Computed values

Calculations on layered monoclinic GeS2 with r2SCAN and r2SCAN+rVV10 yield a highest LO frequency of the IR-active modes of 455 1/cm.